Computed values

quaternary Heusler RuFeCoSi by LDA (remark: without LO-TO splitting) → highest-frequency Γ mode without LO–TO splitting 322 1/cm
PtNiAl3 (P3m1), (11-20)-oriented surface, 6.2 Å film by LDA → electronic DOS in a window of about ±0.2 eV centered on the Fermi energy 0.390 states/eV per atom
LiFeAs (P4/nmm), tin atom occupying an arsenic lattice site, 1 in 8 by PBE (remark: doubtful) → substitutional energy 1.51 eV
InGaSc2O6 (Cm) by SCAN (remark: doubtful: it includes the strain energy of another functional's geometry) → formation energy per atom -2.83 eV per atom
AgBiS (Pnma), Cl substituting for S, 1 in 8 by PBE → unit-cell parameter a 12.33 Å, length of lattice vector b 4.463 Å, c-axis length 6.488 Å, average bond length at the dopant site (4 nearest neighbors) 3.111 Å, change in cell volume per atom 1.688 %
InAlN2 (P3m1), (11-20)-oriented surface, 5.0 Å film by PBE+D3 (remark: doubtful: it includes the strain energy of another functional's geometry) → γ_surf 1.70 J/m2
Sb4Se3Te3, bismuth atom occupying a selenium lattice site (site 3 of 3) in a sheet, 1 in 6 by r2SCAN → unit-cell parameter a 4.179 Å, length of lattice vector b 7.228 Å, vertical distance between the top and bottom atoms 7.310 Å, average bond length at the dopant site (3 nearest neighbors) 3.004 Å, areal strain based on area per atom 0.578 %
K2Pb3P (R-3m) by r2SCAN (remark: doubtful: the cell and its end members may not have kept one structure) → KPb2–KP2 mixing energy (Fd-3m endmembers as reference) -45.81 meV per atom
Ba2CaB2O6 (C2/m), (100) surface, 12.6 Å film by PW91 → E_vac − E_CBM 1.10 eV
YIn2N3 (Immm), (0 1 0)-oriented surface, 9.6 Å film by SCAN → VBM depth below vacuum 4.13 eV
MgCeLuGe2 (Cmmm) by PBE (remark: doubtful: it includes the strain energy of another functional's geometry) → formation energy per atom -0.66 eV per atom
SnGeO4 (P2_1/c), (0 1 0)-oriented surface, 7.4 Å film by PBE → E_vac − E_CBM 6.30 eV